{"formula": "pyrochlore Tm2V2O7", "case": "bands: r2scan, kelvin: 600", "xc": "r2SCAN+DMFT on the frontier bands at 600 K, paramagnetic", "remark": "4f levels left out; 4f moments left out", "paramagnetic gap from DMFT on the frontier bands [eV]": 2.0, "persistent local magnetic moment along one axis in the paramagnetic state (frontier-band DMFT) [Bohr magnetons]": 1}